First-principles data

grain boundary diffusion of Ag along the Σ5 (310)[001] symmetric tilt grain boundary in fcc Rh
functional: RPBE
remark: the same calculation in r2SCAN missed its lab check
segregation energy from the Rh lattice interior, most stable bulk site as reference (negative = stable segregation): -0.71 eV